Computed values

Nb$_4$GaC$_2$ [Cmcm] / DFT (PBEsol) / B$_0$ 230 GPa
BaAu$_2$Zn$_2$ [I4/mmm] / r2SCAN+rVV10 / B$_0$ 68 GPa
Bi$_{16}$ZnNi$_7$O$_{48}$ [C2/m] / r2SCAN+U / B$_0$ 152 GPa
MoFe14Co [Cmmm] / DFT (r2SCAN) / B$_0$ 169 GPa
Ti7Al24Sb [P4/mmm] / DFT (r2SCAN) / B$_0$ 108 GPa
φ-AgIn$_2$ [I4/mcm] / r2SCAN+rVV10 / B$_0$ 67 GPa
Cs$_2$KBi$_2$Br$_9$ [P-3m1] / r2SCAN+rVV10 / B$_0$ 16 GPa
Y$_4$RhAg [F-43m] / DFT (r2SCAN) / B$_0$ 62 GPa
LiHC$_2$O$_2$ [P-1] / r2SCAN+rVV10 / B$_0$ 43 GPa
PmZn2Al2 [I4/mmm] / DFT (r2SCAN) / B$_0$ 87 GPa
La$_2$MgPd$_2$ [P4/mbm] / DFT (r2SCAN) / B$_0$ 65 GPa
chalcopyrite CdSnAs$_2$ [I-42d] / DFT (r2SCAN) / B$_0$ 55 GPa
Pd5Sn7 [C2] / DFT (r2SCAN) / B$_0$ 93 GPa
NaBi$_2$FeO$_6$ [P2$_1$] / r2SCAN+U / B$_0$ 118 GPa
Ge$_5$TeSe$_4$ [C2/m] / r2SCAN+rVV10 / B$_0$ 59 GPa
Pd$_5$Ga$_3$ [Pbam] / DFT (PBEsol) / B$_0$ 175 GPa
PtAlGe [F-43m] / DFT (r2SCAN) / B$_0$ 139 GPa
Zr$_6$As$_2$O [C2/m] / DFT (r2SCAN) / B$_0$ 141 GPa
ZrZn [Pm-3m] / DFT (LDA) / B$_0$ 128 GPa
SrCu11 [I41/amd] / DFT (r2SCAN) / B$_0$ 114 GPa
Au$_2$GaTe$_3$ [Cc] / DFT (r2SCAN) / B$_0$ 56 GPa
PtSnSe [P2$_1$3] / DFT (r2SCAN) / B$_0$ 116 GPa
AuSn$_2$P [R-3m] / DFT (r2SCAN) / B$_0$ 78 GPa
Sr2Cd3 [Cmcm] / DFT (r2SCAN) / B$_0$ 28 GPa